First-principles data

Q: What does PBEsol+DMFT at 600 K with a fixed double counting, paramagnetic give for skutterudite cobalt triarsenide (Im-3) (at the r2SCAN geometry)?
A: The calculated bandgap energy is 0.00 eV.
In the lab, it shows a band gap of 0.18 eV (polycrystal, approximate, thermal activation, hot-pressed, Hall coefficient vs temperature).